First-principles data

beta-N4Si3, silicon-on-nitrogen antisite defect, N site, CN = 3 (Si), d_avg = 1.73 Å, M = 1 μB (q = 0), 0 μB (q = -1), metastable at q = -1 by HISS (remark: one charge is never the lowest (negative U)) -> mass-weighted structural difference ΔQ = (Σ mi ΔR_i²)^½ between charge states 0 and -1 0.92 amu^½ Å, maximum ionic displacement between the 0 and -1 charge states 0.13 Å
monoclinic HfO2 in No. 14, arsenic substitutional on oxygen, O site, CN = 4 (Hf), d_avg = 2.20 Å, M = 1 μB (q = +4), 0 μB (q = +3) by HISS (remark: it has rearranged away from the named sites; one charge is never the lowest (negative U); an unsure charge correction) -> mass-weighted structural difference ΔQ = (Σ mi ΔR_i²)^½ between charge states +4 and +3 2.54 amu^½ Å, maximum ionic displacement between the +4 and +3 charge states 0.10 Å